DFT results

- sodium hexachloroniobate (NaNbCl6) (R3): r2SCAN+rVV10 calculated energy band gap 2.61 eV
- RaBaPb intermetallic (Pnma): r2SCAN+rVV10 bulk elastic modulus 21 GPa
- lanthanum yttrium nickel carbide LaYNi2C4 (Amm2): r2SCAN ρ_calc 6.29 g/cc, energy above the convex hull of competing phases -8 meV/atom, atomization energy per atom 6.37 eV atom⁻¹, DOS(EF) 0.27 per eV per atom
- rubidium ytterbium lutetium fluoride RbYbLuF6 (P3m1): HSE06 calculated energy band gap 1.81 eV
- FeIBrF (P-4m2): r2SCAN magnetisation μ_0M computed with the r²SCAN functional 0.00 T
- CrB-type YbSi (Cmcm): r2SCAN ρ_calc 7.67 g/cc, energy above the convex hull of competing phases -41 meV/atom, atomization energy per atom 4.08 eV atom⁻¹, DOS(EF) 0.99 per eV per atom; vs experiment: density 8.169 g/cm³ (X-ray)
- magnesium cadmium arsenide Mg2CdAs2 (Pm): r2SCAN+rVV10 formation enthalpy -0.53 eV atom⁻¹
- Na7Li intermetallic (P-6m2): r2SCAN ρ_calc 0.98 g/cc, energy above the convex hull of competing phases 18 meV/atom, atomization energy per atom 1.12 eV atom⁻¹, DOS(EF) 0.47 per eV per atom
- Ti3Co4Rh2Sn3 intermetallic (I4/mmm): r2SCAN magnetic moment 0.50 μ_B/atom
- BaIn2Ge2 (Pnma): r2SCAN atomic volume 28.4 Å3/atom
- Na3Au3Sb2 (R-3m): r2SCAN atomic volume 25.1 Å3/atom
- ZrCu2Cd intermetallic (Fm-3m): r2SCAN modulus of rigidity 58 GPa, Young's modulus 151 GPa
- HfZrPd intermetallic (P4/nmm): r2SCAN formation enthalpy -0.50 eV atom⁻¹
- Hf3Co4Sn intermetallic (P4/mmm): r2SCAN atomic volume 15.6 Å3/atom
- neodymium technetium silicide NdTc2Si2 (I4/mmm), no spin: r2SCAN atomic volume 17.8 Å3/atom
- Ca3(PO4)2 (R-3m): r2SCANh calculated direct band gap 7.34 eV, ρ_calc 3.50 g/cc; vs experiment: density 3.452 g/cm³ (γ (tuite structure), synthetic, X-ray density, powder X-ray diffraction)
- AlTi6GeH2 (Fm-3m), double counting: fixed, kelvin: 600: PBEsol+DMFT at 600 K with a fixed double counting, paramagnetic energy gap from paramagnetic DMFT 0.0 eV, mass renormalisation factor within DMFT 1.3, Sommerfeld coefficient γ per formula unit from DMFT 43.2 mJ/(mol K²), largest long-time local moment (z component, paramagnetic DMFT) 0.2 μ_B, highest DMFT-calculated instantaneous local moment along the quantization axis 1.64 μ_B
- vanadium manganese boride VMnB (P-62m): r2SCAN magnetic moment 0.00 μ_B/atom
- Mn2RhPt (P4/mmm): PBE maximum local moment m_max 3.38 μ_B, magnetisation μ0M 0.00 T, spin polarization ratio at the Fermi energy (absolute value) 0.0 %, energy by which FM order is favored over the best competing order -257 meV per magnetic atom
- protactinium niobium sulfide Pa3NbS4 (R-3m): r2SCAN formation enthalpy -1.49 eV atom⁻¹
- cesium tantalum bromide Cs2TaBr6 (Fm-3m): r2SCAN+rVV10 formation enthalpy -1.57 eV atom⁻¹
- H2Si3O5 (Ama2): r2SCAN atomic volume 23.1 Å3/atom
- UIrZn intermetallic (P-62m): r2SCAN formation enthalpy -0.54 eV atom⁻¹
- OsIrB (P213): PBE formation enthalpy 0.21 eV atom⁻¹